Q: What does r2SCAN ΔSCF on r2SCAN+rVV10 geometries give for an F atom (bonded to Zr) of intact adsorbed ZrF4 on hydroxyl-terminated α-Al2O3(0001) at a bridging OH coverage of 15.3 nm⁻² (coverage 0.73 per nm²) (remark: not checked against measurements)?
A: The core-level F 1s binding-energy shift (relative to F bonded to Zr in gaseous ZrF4) is -4.74 eV, the initial-state part of the F 1s shift (relative to F bonded to Zr in gaseous ZrF4) is -3.72 eV and the final-state (screening) part of the F 1s shift (relative to F bonded to Zr in gaseous ZrF4) is -1.02 eV.